The (10-10) surface plane of Pt2ZrAl (P63/mmc, #194) (half a layer of Al termination above Pt2Zr) was studied in r2SCAN meta-GGA, where its mean of the two principal surface stresses (tension positive) equals 0.7 N/m.

The (33-1) surface plane of Zn2MnTe3 (Cc, #9) (Zn2MnTe3 termination above Zn2MnTe3, from the bulk band edges) was studied in r²SCAN+rVV10, where its ionization potential (IP) equals 5.54 eV.

S vacancy in Zn2SeS (P-4m2) was studied in r²SCAN with HSE06 band edges (remark: further charges may be stable), where its E(2+/0) - E_VBM equals 1.48 eV, its E_CBM - E(2+/0) equals 1.28 eV, its E(0/2-) - E_VBM equals 2.45 eV and its E_CBM - E(0/2-) equals 0.31 eV.

Carbon at the oxygen position (C_O) in palladium nitrate (Pd(NO3)2) (P21/c, #14) (site 4e at 0.33 0.19 0.96, in equilibrium with the phases into which the crystal would decompose) was studied in r²SCAN+rVV10 with HSE06 band edges, where its energy of defect formation with the Fermi level at the gap centre equals 8.87 eV.

Interstitial lanthanum (La_i) in La2WO6 (Pmn21, #31) (in the growth that favours it most) was studied in r²SCAN with HSE06 band edges (remark: further charges may be stable), where its formation energy at the VBM for charge state +3 equals -8.59 eV, its formation energy at the VBM for charge state +2 equals -5.34 eV and its formation energy at the VBM for charge state +1 equals -1.10 eV.

Within r²SCAN+rVV10 with HSE06 band edges, antisite selenium on the indium sublattice (Se_In) in In3AsSe6 (P-1, #2) (site 2i at 0.35 0.64 0.64, in the growth that favours it most) is found to have a formation energy at the VBM for charge state +1 of 0.40 eV, a formation energy at the VBM for charge state 0 of 1.25 eV and a formation energy at the VBM for charge state -1 of 1.73 eV.

Within r2SCAN meta-GGA, the (111) surface of FeCoGe4 (Cmmm) (ending in 2 Ge over FeCo) is found to have a local magnetic moment of the topmost Co atoms of 0.14 Bohr magnetons and a local magnetic moment of the topmost Fe atoms of 1.56 Bohr magnetons.

A gallium vacancy (V_Ga) in CuMg2GaS4 (I-42m, #121) was studied in r²SCAN with HSE06 band edges, where its unpaired electron number in the q = +2 state equals 1, its unpaired electron number in the q = +1 state equals 0.00, its unpaired electron number in the q = 0 state equals 3, its unpaired electron number in the q = -1 state equals 2, its unpaired electron number in the q = -2 state equals 1 and its unpaired electron number in the q = -3 state equals 0.00.

The (10-11) surface plane of AlB2-type chromium diboride (P6/mmm, #191) (B termination above Cr) was studied in r2SCAN meta-GGA, where its local magnetic moment of the topmost Cr atoms equals 2.14 Bohr magnetons.

The (111) surface plane of GdMg3 (Fm-3m, #225) (half a layer of Mg termination above Mg and Gd) was studied in r2SCAN meta-GGA, where its change in distance of the outermost Mg atoms from the slab midplane on relaxation equals -0.29 Å.

Within r²SCAN with HSE06 band edges, an oxygen vacancy (V_O) in antiferrodistortive strontium titanate (site 4a at 0 0 0.25, in the growth that favours it most) (remark: further charges may be stable; By its imaginary polar vibration the perfect crystal would distort at 0 K, and these numbers are for the undistorted form) is found to have an energy of defect formation with the Fermi level at the gap centre of -3.05 eV.

The (010) surface of NdRhSi2 (Cmcm) (ending in half a plane of Nd over Si) was studied in r2SCAN meta-GGA, where its work function φ equals 2.75 eV.